First-principles data

compound & symmetry & system & theory & remark & result \\
\hline
Zr-Pd-Sn compound ZrPdSn & No. 194 & (10$\bar{1}$0) face, 12.1 Å film & r²SCAN & - & mean distance to the closest neighbouring atom 2.786 Å; slab thickness d between the centres of the outermost atoms 10.92 Å; shortest interatomic distance d$_{min}$ 2.612 Å \\
molybdenum gallium carbide Mo$_{2}$GaC & No. 160 & (11$\bar{2}$0) face, 9.0 Å film & r²SCAN & - & mean distance to the closest neighbouring atom 2.202 Å; slab thickness d between the centres of the outermost atoms 7.865 Å; shortest interatomic distance d$_{min}$ 1.974 Å \\
copper mercury indium telluride CuHgInTe$_{3}$ & No. 8 & (010) face, 6.7 Å film & r²SCAN & - & mean distance to the closest neighbouring atom 2.632 Å; slab thickness d between the centres of the outermost atoms 5.059 Å; shortest interatomic distance d$_{min}$ 2.515 Å \\
(100) IrAsTe surface & No. 14 & 12.4 Å film & r²SCAN & - & mean distance to the closest neighbouring atom 2.482 Å; slab thickness d between the centres of the outermost atoms 10.56 Å; shortest interatomic distance d$_{min}$ 2.356 Å \\
(11$\bar{2}$0) TlMnSbI$_{6}$ surface & No. 149 & 3.8 Å film & HSE & - & mean distance to the closest neighbouring atom 2.802 Å; slab thickness d between the centres of the outermost atoms 3.550 Å; shortest interatomic distance d$_{min}$ 2.692 Å \\
chromium tantalum carbide Cr$_{2}$Ta$_{2}$C$_{3}$ & No. 12 & (110) face, 8.6 Å film & GGA-PBEsol & - & mean distance to the closest neighbouring atom 1.971 Å; slab thickness d between the centres of the outermost atoms 7.655 Å; shortest interatomic distance d$_{min}$ 1.893 Å \\
Y3CuAl3Si2 & P-62m & (10-10) surface, 5.9 Å film & r²SCAN & - & mean distance to the closest neighbouring atom 2.699 Å; slab thickness d between the centres of the outermost atoms 4.837 Å; shortest interatomic distance d$_{min}$ 2.625 Å \\
tungsten vanadium oxide WVO$_{4}$ & No. 109 & (110) face, 4.7 Å film & r²SCAN & - & mean distance to the closest neighbouring atom 1.856 Å; slab thickness d between the centres of the outermost atoms 4.828 Å; shortest interatomic distance d$_{min}$ 1.797 Å \\
Ag-Zn-In compound Ag$_{2}$ZnIn & No. 139 & (100) face, 4.1 Å film & r²SCAN & - & mean distance to the closest neighbouring atom 2.756 Å; slab thickness d between the centres of the outermost atoms 2.974 Å; shortest interatomic distance d$_{min}$ 2.723 Å \\
InVCGe & No. 160 & 2D sheet, 2 layers & rev-vdW-DF2 & - & mean distance to the closest neighbouring atom 2.320 Å; thickness d from the bottommost to the topmost atom 13.19 Å; mean interlayer d-spacing 8.238 Å \\
Ru-Pt compound Ru$_{4}$Pt$_{3}$ & No. 139 & (110) face, 7.6 Å film & r²SCAN & - & mean distance to the closest neighbouring atom 2.577 Å; slab thickness d between the centres of the outermost atoms 5.740 Å; shortest interatomic distance d$_{min}$ 2.494 Å \\
(100) ordered AlP$_{0.5}$As$_{0.5}$ surface & No. 31 & 3.9 Å film & HSE & - & mean distance to the closest neighbouring atom 2.318 Å; slab thickness d between the centres of the outermost atoms 2.504 Å; shortest interatomic distance d$_{min}$ 2.289 Å \\
ytterbium iron germanide YbFe$_{2}$Ge$_{2}$ & No. 139 & (100) face, 5.8 Å film & GGA-PBEsol & - & mean distance to the closest neighbouring atom 2.430 Å; slab thickness d between the centres of the outermost atoms 4.203 Å; shortest interatomic distance d$_{min}$ 2.254 Å \\
Mg-Rh-Al compound Mg$_{2}$RhAl$_{3}$ & No. 194 & (10$\bar{1}$0) face, 13.6 Å film & r²SCAN & - & mean distance to the closest neighbouring atom 2.709 Å; slab thickness d between the centres of the outermost atoms 12.21 Å; shortest interatomic distance d$_{min}$ 2.568 Å \\
Fe-Pd compound Fe$_{2}$Pd$_{7}$ & No. 69 & (001) face, 11.6 Å film & r²SCAN & - & mean distance to the closest neighbouring atom 2.610 Å; slab thickness d between the centres of the outermost atoms 10.02 Å; shortest interatomic distance d$_{min}$ 2.560 Å \\
Mg-Hf-Ni compound MgHf$_{2}$Ni$_{2}$ & - & slab cut parallel to the (100) plane, about 7 Å thick (on the ordered crystal's own axes), with Sc for the outermost Hf & GGA-PBEsol & - & mean distance to the closest neighbouring atom 2.554 Å; thickness d from the bottommost to the topmost atom 5.840 Å; minimum distance d$_{min}$ from a substitution site to any atom in the rest of the slab 2.536 Å \\
copper silicide Cu$_{8}$Si & No. 139 & (100) face, 15.0 Å film & r²SCAN & - & mean distance to the closest neighbouring atom 2.459 Å; slab thickness d between the centres of the outermost atoms 13.60 Å; shortest interatomic distance d$_{min}$ 2.412 Å \\
Ir-Rh-Al compound IrRh$_{4}$Al$_{5}$ & No. 123 & (101) face, 11.7 Å film & r²SCAN & - & mean distance to the closest neighbouring atom 2.497 Å; slab thickness d between the centres of the outermost atoms 10.92 Å; shortest interatomic distance d$_{min}$ 2.429 Å \\
Zr-Ti-Ag compound ZrTiAg & - & slab cut parallel to the (100) plane, about 9 Å thick, with Li for the outermost Ag & GGA-PBEsol & - & mean distance to the closest neighbouring atom 2.820 Å; thickness d from the bottommost to the topmost atom 8.849 Å; minimum distance d$_{min}$ from a substitution site to any atom in the rest of the slab 3.092 Å \\
WIr3 & Pmmn & (100) surface, 8.7 Å film & r²SCAN & - & mean distance to the closest neighbouring atom 2.619 Å; slab thickness d between the centres of the outermost atoms 6.561 Å; shortest interatomic distance d$_{min}$ 2.587 Å \\
Ca-In-Bi compound CaIn$_{3}$Bi$_{2}$ & No. 15 & (110) face, 11.2 Å film & r²SCAN & - & mean distance to the closest neighbouring atom 3.056 Å; slab thickness d between the centres of the outermost atoms 10.54 Å; shortest interatomic distance d$_{min}$ 2.928 Å \\
Nb-Cr-Fe compound Nb$_{5}$Cr$_{4}$Fe & No. 123 & (101) face, 6.0 Å film & r²SCAN & - & mean distance to the closest neighbouring atom 2.621 Å; slab thickness d between the centres of the outermost atoms 5.856 Å; shortest interatomic distance d$_{min}$ 2.525 Å \\
tantalum ruthenium nitride Ta$_{2}$RuN$_{3}$ & No. 189 & (10$\bar{1}$0) face, 13.3 Å film & r²SCAN & - & mean distance to the closest neighbouring atom 2.027 Å; slab thickness d between the centres of the outermost atoms 12.51 Å; shortest interatomic distance d$_{min}$ 1.942 Å \\
barium silver nitride Ba$_{4}$Ag$_{2}$N & No. 11 & (010) face, 7.7 Å film & r²SCAN & - & mean distance to the closest neighbouring atom 2.580 Å; shortest interatomic distance d$_{min}$ 2.419 Å \\
(100) Sr$_{2}$MnO$_{3}$F surface & No. 129 & 3.8 Å film & r²SCAN & not the ground state & mean distance to the closest neighbouring atom 2.125 Å; slab thickness d between the centres of the outermost atoms 3.532 Å; shortest interatomic distance d$_{min}$ 1.847 Å \\
Ta-Mo compound Ta$_{5}$Mo & No. 65 & (010) face, 6.9 Å film & r²SCAN & - & mean distance to the closest neighbouring atom 2.772 Å; slab thickness d between the centres of the outermost atoms 4.604 Å; shortest interatomic distance d$_{min}$ 2.721 Å \\
(100) Bi$_{2}$Se$_{2}$Te surface & No. 71 & 10.6 Å film & r²SCAN & - & mean distance to the closest neighbouring atom 2.845 Å; slab thickness d between the centres of the outermost atoms 8.919 Å; shortest interatomic distance d$_{min}$ 2.725 Å \\
Sc-Ru-Ag compound Sc$_{3}$RuAg$_{2}$ & No. 123 & (110) face, 4.6 Å film & r²SCAN & - & mean distance to the closest neighbouring atom 2.689 Å; slab thickness d between the centres of the outermost atoms 2.329 Å; shortest interatomic distance d$_{min}$ 2.584 Å \\
BaSr2Pd & Cmcm & (001) surface, 20.7 Å film & r²SCAN & - & mean distance to the closest neighbouring atom 3.192 Å; slab thickness d between the centres of the outermost atoms 19.56 Å; shortest interatomic distance d$_{min}$ 3.137 Å \\
HfPdAgAl & F-43m & (110) surface, 13.6 Å film & r²SCAN & - & mean distance to the closest neighbouring atom 2.657 Å; slab thickness d between the centres of the outermost atoms 12.80 Å; shortest interatomic distance d$_{min}$ 2.513 Å \\
chromium gallium carbide Cr$_{3}$GaC & No. 63 & (110) face, 10.9 Å film & GGA-PBEsol & - & mean distance to the closest neighbouring atom 2.023 Å; slab thickness d between the centres of the outermost atoms 9.691 Å; shortest interatomic distance d$_{min}$ 1.846 Å \\
MoIr & - & (110) film, about 10 Å thick ({100} on the underlying cubic axes), with Cu for the outermost Ir & GGA-PBEsol & - & mean distance to the closest neighbouring atom 2.633 Å; thickness d from the bottommost to the topmost atom 7.417 Å; minimum distance d$_{min}$ from a substitution site to any atom in the rest of the slab 2.605 Å \\